Simulation summary

Ir2PtZn4 (Cmmm) by DFT-r2SCAN (remark: metallic, and in good metals electrons carry most of the heat) -> κ_e (Wiedemann–Franz, 300 K) 58 W m-1 K-1, B/G 2.63, longitudinal wave velocity 4.51 km/s, shear-wave speed c_s 2.26 km/s, Debye-averaged speed of sound 2.54 km/s, T_D 306 K, minimum lattice contribution to the thermal conductivity 0.83 W m-1 K-1
cubic ordered W0.75Mo0.25 (Fm-3m) by DFT-r2SCAN (remark: metallic, and in good metals electrons carry most of the heat) -> κ_e (Wiedemann–Franz, 300 K) 120 W m-1 K-1, B/G 2.07, longitudinal wave velocity 5.47 km/s, shear-wave speed c_s 2.97 km/s, Debye-averaged speed of sound 3.31 km/s, T_D 392 K, minimum lattice contribution to the thermal conductivity 1.0 W m-1 K-1
tetragonal LaIr2Ge2 (P4/nmm) by DFT-r2SCAN (remark: metallic, and in good metals electrons carry most of the heat) -> κ_e (Wiedemann–Franz, 300 K) 15 W m-1 K-1, B/G 2.83, longitudinal wave velocity 4.48 km/s, shear-wave speed c_s 2.19 km/s, Debye-averaged speed of sound 2.47 km/s, T_D 276 K, minimum lattice contribution to the thermal conductivity 0.70 W m-1 K-1
ZrTi2Al4 (I4/mmm) by DFT-r2SCAN (remark: metallic, and in good metals electrons carry most of the heat) -> κ_e (Wiedemann–Franz, 300 K) 24 W m-1 K-1, B/G 1.46, longitudinal wave velocity 7.43 km/s, shear-wave speed c_s 4.45 km/s, Debye-averaged speed of sound 4.92 km/s, T_D 568 K, minimum lattice contribution to the thermal conductivity 1.4 W m-1 K-1
tetragonal ordered Zr3In0.25Al0.75 (P4/mmm) by DFT-r2SCAN (remark: metallic, and in good metals electrons carry most of the heat) -> κ_e (Wiedemann–Franz, 300 K) 16 W m-1 K-1, B/G 1.76, longitudinal wave velocity 5.33 km/s, shear-wave speed c_s 3.03 km/s, Debye-averaged speed of sound 3.37 km/s, T_D 362 K, minimum lattice contribution to the thermal conductivity 0.82 W m-1 K-1
PdAl4Si (R-3m) by DFT-r2SCAN (remark: metallic, and in good metals electrons carry most of the heat) -> κ_e (Wiedemann–Franz, 300 K) 50 W m-1 K-1, B/G 2.67, longitudinal wave velocity 6.23 km/s, shear-wave speed c_s 3.11 km/s, Debye-averaged speed of sound 3.49 km/s, T_D 401 K, minimum lattice contribution to the thermal conductivity 1.0 W m-1 K-1
trigonal SrLa2Se3 (P-3m1) by r2SCAN+rVV10 (remark: metallic, and in good metals electrons carry most of the heat) -> electronic thermal conductivity at 300 K from the Wiedemann–Franz law (r2SCAN) 13 W m-1 K-1, B/G 1.83, longitudinal wave velocity 4.35 km/s, shear-wave speed c_s 2.45 km/s, Debye-averaged speed of sound 2.72 km/s, T_D 265 K, minimum lattice contribution to the thermal conductivity 0.55 W m-1 K-1
rhombohedral Li8Pb3 (R-3m) by DFT-r2SCAN (remark: metallic, and in good metals electrons carry most of the heat) -> κ_e (Wiedemann–Franz, 300 K) 33 W m-1 K-1, B/G 1.24, longitudinal wave velocity 3.24 km/s, shear-wave speed c_s 2.02 km/s, Debye-averaged speed of sound 2.22 km/s, T_D 248 K, minimum lattice contribution to the thermal conductivity 0.57 W m-1 K-1
tetragonal Y2RuPd (P4/mmm) by DFT-r2SCAN (remark: metallic, and in good metals electrons carry most of the heat) -> κ_e (Wiedemann–Franz, 300 K) 67 W m-1 K-1, B/G 2.36, longitudinal wave velocity 4.62 km/s, shear-wave speed c_s 2.40 km/s, Debye-averaged speed of sound 2.69 km/s, T_D 293 K, minimum lattice contribution to the thermal conductivity 0.70 W m-1 K-1
hexagonal Ru (P6_3/mmc) by DFT-r2SCAN (remark: metallic, and in good metals electrons carry most of the heat) -> κ_e (Wiedemann–Franz, 300 K) 50 W m-1 K-1, B/G 1.68, longitudinal wave velocity 6.98 km/s, shear-wave speed c_s 4.02 km/s, Debye-averaged speed of sound 4.47 km/s, T_D 558 K, minimum lattice contribution to the thermal conductivity 1.5 W m-1 K-1 [lab value: Ru (hcp, P63/mmc): longitudinal speed of sound = 6530 m/s (293 K), transverse speed of sound = 3740 m/s; Ru (hexagonal, P63/mmc): Debye temperature = 600 K (approximate)]
Mg3AlB8 (P6/mmm) by DFT-r2SCAN (remark: metallic, and in good metals electrons carry most of the heat) -> κ_e (Wiedemann–Franz, 300 K) 130 W m-1 K-1, B/G 1.25, longitudinal wave velocity 11.0 km/s, shear-wave speed c_s 6.87 km/s, Debye-averaged speed of sound 7.57 km/s, T_D 1075 K, minimum lattice contribution to the thermal conductivity 3.1 W m-1 K-1
CaAuAl6 (P4/mmm) by DFT-r2SCAN (remark: metallic, and in good metals electrons carry most of the heat) -> κ_e (Wiedemann–Franz, 300 K) 65 W m-1 K-1, B/G 1.73, longitudinal wave velocity 5.82 km/s, shear-wave speed c_s 3.33 km/s, Debye-averaged speed of sound 3.70 km/s, T_D 407 K, minimum lattice contribution to the thermal conductivity 0.95 W m-1 K-1